* Au, rhenium-vacancy complex (V(Au)–Re(Au)), in the energetically most favorable arrangement on its migration route: RPBE (remark: the same calculation in PBEsol missed its lab check) minimum principal component of the elastic dipole tensor (positive = expansive) -8.2 eV, intermediate principal elastic dipole component (sign convention: positive = expansive) -7.6 eV, maximum eigenvalue of the elastic dipole tensor Pij (positive = expansive) -7.6 eV
* Ir(Me-amd)(CO)2 adsorbed on Ir(111) precovered with 6.2 CN per nm², 1.61 nm² cell, Me-amd: N,N'-dimethylacetamidinate: rev-vdW-DF2 (remark: this method missed its lab check on clean surfaces; the layer rearranges into a higher form than its reference, and a lower one may exist; the search may have missed a lower arrangement of the layer) Ead (negative = bound) -3.73 eV
* otherwise H-terminated Si(001)-(2×1) with nonrebonded SB steps, reaction Ga(CH3)3(g) → Ga(CH3)2* + CH3* (dissociative adsorption) at two neighbouring atoms of a step's edge (bare Si and bare Si), 4.73 nm² slab cell: r²SCAN+rVV10 d(Ga-Si) of the new bond, product 2.42 Å, d(C-Si) of the new bond, product 1.89 Å
* β-Si3N4(10-10) with NH2 and NH coverages of 4.5 and 4.5 nm⁻², band of the rock of CH3 bonded to Si (mixed with the antisymmetric Si-C stretch of CH3 bonded to Si; the 2nd highest in wavenumber of 3 such; 2 modes per cell) at the reacting site after the step N-H* + SiMe3(NMe2) → N-SiMe3* + HNMe2, lateral cell size 1.3 nm²: r²SCAN+rVV10 (remark: not checked against measurements; the product may have lower forms) IR intensity per cell with the field normal to the surface 6.7 km/mol
* a-In-Zn-O (cation ratio In:Zn = 1:3), Zn atom (bonded to 4 O at 1.89 to 2.08 Å) (the lower in coupling of 2 such), quenched structure 6, no defects: HSE06 on r²SCAN geometries (remark: such values missed their lab check; a learned potential made the glass) ⁶⁷Zn NQCC (C_Q) -25.4 MHz
* GaN, nitrogen-phosphorus pair (N(i)–P(N)), charge 0, Cs symmetry, local vibrational mode: the 3rd highest of 4, shared by the defect's N and P, in a phonon gap: HSE06 at r²SCAN's lattice (remark: its lab check passed, but had no case like this) harmonic vibrational wavenumber 392 cm-1
* a-InGaZnO4 model prepared by cooling at 270 K/ps, O atom (neighbours Ga at 1.89 Å (which has 3 O), In at 2.06 Å (4 O), In at 2.21 Å (6 O); 2.41 Å from the defect) at an O vacancy holding one H (charge 0; as H on metal; the missing O was bonded to 2 In and 1 Ga; nearest metals Ga at 1.9 Å, In at 2.3 Å, Zn at 2.7 Å, In at 2.7 Å and In at 3.6 Å): DFT-r2SCAN (remark: a learned potential made the glass; it may ionize in a larger cell; this form is never the stable one in HSE06) s-projected atomic spin population (PAW sphere) 0.008 electrons, p component of the local spin magnetization in the PAW sphere 0.055 electrons
* α-cristobalite SiO2(101) with a single-silanol surface concentration of 4.9 × 10¹⁴ cm⁻², reaction O-InMe2* + glycol → O-InMe(OCH2CH2OH)* + CH4 (co-reactant's ligand exchange; following O-H* + InMe3 → O-InMe2* + CH4; the grafted In is bonded to one O and one OH of the surface), periodic cell with a 1.63 nm² cross section: RPBE//r²SCAN+rVV10 (remark: not checked against measurements; includes a rearrangement of the surface) pre-reaction adsorption energy (negative = energetically favorable) -0.54 eV
* reaction RuCl2(CO)3* → RuCl2(CO)2* + CO* on Ru/Si-terminated CsCl-type RuSi(110) precovered with 6.2 CH3 per nm², simulation cell of 0.97 nm² in the surface plane: harmonic transition-state theory on RPBE//rev-vdW-DF2 (remark: the surface itself rearranges; the layer rearranges into a higher form than its reference, and a lower one may exist; may be too fast, as any rise to the separated fragments isn't counted) log10 of the reactive uptake coefficient at 300 °C, excluding site blocking by the layer -28.7
* an N dangling bond (backed by two Si) with added H near the interface of Si3N4 on the polar faces of Al0.25Ga0.75N, 2.8 Å into the amorphous Si3N4 from interface 1, the metal face, (0001), of Al0.25Ga0.75N against Si3N4: DFT-r2SCAN (remark: one site in one model; a lower structure may be missing; not checked against measurements) energy change upon passivation, with atoms supplied by or released as H2 molecules and the Fermi energy at the center of the Al0.25Ga0.75N bandgap (negative when exothermic) -1.94 eV
* Si–Ge bond cleavage in Si(GeH3)2(OH)-GeH3 (a cluster model of SiGe) by NH2O⁻ in aqueous solution, with 3 extra explicit water molecules and 1 M etchant, via an associative route: ωB97M-V/C-PCM//B3LYP-D4 (remark: this method missed its lab check; ωB97M-V's barriers for Ge and SiGe are far above those from measured etch rates) ΔG‡ at 25 °C (maximum rise in G from the reactants or any prior minimum) 38.3 kJ mol⁻¹, log10 of the reaction rate per bond in 1/s from the Eyring equation at 25 °C with 1 M etchant 6.1
* monoclinic HfO2 (P21/c), Zr on Hf's site next to interstitial Cu, in its lowest form at each charge: DD-r²SCAN (remark: not checked against measurements) (+1/-1) CTL above the VBM 5.32 eV, dε(+1/-1)/dP, referenced to the VBM 23 meV/GPa, linear pressure coefficient of E_CBM − ε(+1/-1) -15 meV/GPa
* La2Si2O7 (amorphous), reaction Si-O + CH3OH → Si-OCH3 + H-O of one molecule with one Si-O bond, reacted configuration for one typical 1.66 Å bond, starting first shell of attacked Si: 4 O, of departing O: 2 Si, starting angle at O 118°: r²SCAN+rVV10 (remark: a learned potential made the glass; other bonds change too) d(Si–O) between the attacked and leaving atoms 3.60 Å, Si(attacked)–O(molecule) distance 1.67 Å, O(molecule)–H(transferred) distance 1.57 Å, internuclear distance r from the migrating H to the leaving-group O 1.00 Å
* 4H-SiC (P63mc), Si on C's site next to interstitial O, 4H polytype, charge -1, spin 1/2, on the hexagonal site of C, about Cs symmetry, nucleus: Si with 3 C at 1.86 to 1.89 Å and 1 Si at 2.22 Å, 2.22 Å from the atom with the most spin: PBEsol on HSE06 geometries (remark: this charge is never the stable one) Voronoi spin population of the atom 0.168 electrons
* ZrHfO4 (Pc, No. 7), oxygen-tungsten pair (O(i)–W(Hf)), polar orthorhombic phase, Hf and Zr in alternate (001) planes, charge -1, spin 1/2, about C1 symmetry, nucleus: O with 1 W at 1.85 Å and 2 Zr at 2.30 to 2.38 Å, part of the defect, 1.85 Å from the atom with the most spin: DD-PBE0 on HSE06 geometries ¹⁷O hyperfine coupling (Axx + Ayy + Azz)/3 2.73 MHz, electron–nuclear dipolar coupling constant T for ¹⁷O (A∥ = A_iso + 2T) 1.94 MHz, ¹⁷O nuclear quadrupole coupling e²Qq/h 3.53 MHz, Voronoi spin population of the atom -0.003 electrons
* Ta (Im-3m, No. 229), interstitial chlorine atom at a ⟨100⟩-type edge dislocation, b = ⟨100⟩, ξ ∥ ⟨011⟩, (011) glide plane, defect repeated periodically every 9.3 Å along the line: RPBE on PBEsol geometries (remark: the same calculation in r2SCAN missed its lab check) segregation energy to the dislocation, sign chosen so that positive means attraction 2.77 eV
* substitutionally Mo-doped Σ5 (210)[001] symmetric tilt GB in fcc Cu, coverage of 1 Mo per 0.14 nm² of grain boundary, strained in tension perpendicular to the boundary at 0 K without Poisson contraction, 30-site bicrystal supercell with a smallest lateral dimension of 3.6 Å and boundaries separated by 12 Å: DFT-r2SCAN (remark: not checked against measurements; usually a few % past an instability) maximum normal stress in a first-principles tensile test 21.1 GPa
* (111)-oriented SrF2 surface, reaction Sr(NH2)2* → Sr vacancy + Sr(NH2)2(g) at a top Sr atom (originally bonded to 7 F), lateral cell area of 1.29 nm²: RPBE//r²SCAN+rVV10 (remark: not checked against measurements) desorption energy of the etching product 4.27 eV
* ZrO2, tetragonal, S.G. P42/nmc, cation sites 6.25% Sr and 12.5% Ta, stress-free, Zr26Ta4Sr2O64 SQS supercell, one configuration: r²SCAN+rVV10 (remark: the tetragonal cell is distorted, and is tetragonal only on average) average Bader charge of Ta 3.02 e, average Bader charge of Zr 2.69 e, average Bader charge of Sr 1.60 e, average Bader charge of O -1.33 e
* amorphous HfO2 film with TaN(001) top and bottom electrodes and 4.8 × 10¹⁴ cm⁻² of extra oxygen, Al on Ta's site (in the electrode's outer plane; nearest its centre are Al at 0.0 Å, O at 1.8 Å and N at 1.9 Å) in a stack: PBEsol on r²SCAN geometries (remark: atoms' shifts narrowly missed their lab check; one small model of the interface; the stack has a lower, rebuilt form) initial-state Ta 4f core-electron binding energy shift (ΔCEBE) induced by the defect on one atom lying 3.5 Å from its centre, the lower in value of 2 classes at that radius -0.02 eV, initial-state Ta 4f BE shift due to the defect for the atom with the higher of 2 distinct values 3.5 Å from its center 0.05 eV, initial-state N 1s XPS shift produced by the defect at a single atomic site 3.5 Å from its center -0.03 eV
* a-InGaZnO (In:Ga:Zn = 2:1:3), H atom (neighbours In at 1.79 Å (which has 5 O); nearest O at 2.84 and 2.88 Å) at an O vacancy holding one H (charge -1; as H on metal; the missing O was bonded to 3 In; nearest metals In at 2.1 Å, In at 2.6 Å, In at 2.6 Å, Ga at 2.6 Å and Ga at 3.1 Å): HSE06 on r²SCAN geometries (remark: such values missed their lab check, which had only other elements; a learned potential made the glass; the structure isn't a minimum in HSE06; it may ionize in a larger cell; metals trap two of the electrons, and in HSE06 such forms are almost never as stable as charge +1) ²H QCC (C_Q) 0.051 MHz, asymmetry parameter of the nuclear quadrupole interaction 0.02
* P-site-doped AlP (F-43m) with 7.6×10²⁰ Ge atoms per cm³ (3.12% of that sublattice), ordered neutral dopants, r2SCAN lattice parameters of the pristine host, site symmetry -43m, spin-orbit coupling neglected: TASK on r²SCAN geometries (remark: not checked against measurements; another form is close in energy, and other methods may prefer it; its carriers are neither clearly free nor bound; the valence band edge is ill-defined) calculated average majority-spin in-gap impurity band energy relative to the VBM 0.14 eV, calculated in-gap impurity band minimum above the VBM (majority spin) -0.01 eV, calculated height of the majority-spin in-gap dopant band top above the VB edge 0.27 eV, majority-spin in-gap impurity band (IB) filling factor 100 %, projection of the spin-up (majority) in-gap impurity band onto the Ge atom 27 %, percentage of the dopant-induced majority-spin band in the gap residing on the atoms next to germanium 12 %
* a-In-Zn-O (cation ratio In:Zn = 1:2), O atom (bonded to 5 Zn at 1.93 to 2.16 Å), quenched structure 4, no defects: DFT-r2SCAN (remark: such values missed their lab check; a learned potential made the glass) ¹⁷O quadrupolar coupling constant C_Q 2.95 MHz, asymmetry parameter of the nuclear quadrupole interaction 0.46
* bare bixbyite Y2O3(111), reaction Y(CH3COO)2* + CH3COOH(g) → Y(CH3COO)3* + H* (on O) at a top Y atom (originally bonded to 5 O), 1.94 nm² cell: HSE06-D3(BJ)//r²SCAN+rVV10 (remark: not checked against measurements; a state may be metastable) energy of reaction for ligand uptake -2.64 eV
* surface reaction CH3CHCH2* → CH2CHCH2* + H* over IrSi(011), Si-terminated, axes b < a < c, with a preadsorbed Si density of 15.3 per nm², simulation cell of 1.57 nm² in the surface plane: r²SCAN+rVV10//rev-vdW-DF2 (remark: not checked against measurements; the surface itself rearranges; an adsorbed state may be short-lived; the layer is metastable) ΔrE for separately adsorbed species -0.15 eV
* splitting of surface-bound CH3I into surface-bound CH3 and one iodine adatom on the silicon/titanium-terminated (131) face of C54 TiSi2 (a-axis shortest, c-axis longest): rev-vdW-DF2 (remark: this method missed its lab check) transition-state energy relative to the adsorbed reactant 0.35 eV, transition-state energy referenced to the vapour-phase reactant -0.74 eV
* a-InGaZnO (In:Ga:Zn = 3:1:2), Zn atom (bonded to 4 O; 3.25 Å from the defect) at an O vacancy (charge 0; the missing O was bonded to 3 In and 1 Ga; nearest metals In at 1.9 Å, In at 2.1 Å, In at 2.3 Å, Ga at 2.9 Å and Zn at 3.3 Å): DFT-r2SCAN (remark: such values missed their lab check; a learned potential made the glass) ⁶⁷Zn NQCC (C_Q) 8.8 MHz, asymmetry parameter of the nuclear quadrupole interaction 0.78
* formation of NiCl* and Cl* from NiCl2* on the Al/Ni-terminated NiAl(110) slab with CH3CH(CH2)CH3 preadsorbed at a surface density of 3.2 nm⁻², simulation cell of 0.94 nm² in the surface plane: RPBE//rev-vdW-DF2 (remark: any barrier to entering the layer is left out) transition-state energy referenced to the vapour-phase reactant -0.98 eV
* the first transition state in the aqueous cleavage of the Ga-P bond of Ga(OH)2(H2O)-PH2 (a cluster model of GaP) by HBr, 3 further explicit waters, etchant at 1 mol/L, its parts already together, a path on which the metal first binds the new group; at this point: Ga-Br forms: B3LYP-D4/C-PCM (remark: the vibrations don't confirm a saddle) absolute value of the imaginary frequency 26 cm-1
* m-ZrO2, magnesium-chlorine pair (Mg(Zr)–Cl(O)), charge 0, spin 1/2, on the O site with 3 Zr at a mean 2.09 Å, about C1 symmetry, nucleus: Zr with 7 O at 2.05 to 2.33 Å, 2.15 Å from the atom with the most spin: r²SCAN on HSE06 geometries (remark: this charge is never the stable one; the isotropic part lacks core polarization; in a test radical the isotropic part was over 25% off the all-electron value) axial hyperfine parameter b of ⁹¹Zr (defined by A∥ = a + 2b) 0.44 MHz
* gas-phase reaction (MeCp)PtMe3 + PH3 → Pt(CH3)3(PH2) + MeCpH, MeCpH: 1-methylcyclopentadiene: ωB97M-V//ωB97X-D3(BJ) κ_Eck at 100 °C for the highest-lying TS 1, κ_Eck at 200 °C for the highest-lying TS 1, κ_Eck at 300 °C for the highest-lying TS 1, κ_Eck at 400 °C for the highest-lying TS 1
* tetragonal (P42/nmc) ZrO2 with Sc on 3.12% of the cation sites and H on 1.56% of the anion sites, stress-free, one quasi-random Zr31ScO63H cell: r²SCAN+rVV10 Z*(Sc), mean 3.98 e, Z*(Zr), mean 5.44 e, Z*(O), mean -2.72 e, Z*(H), mean -0.99 e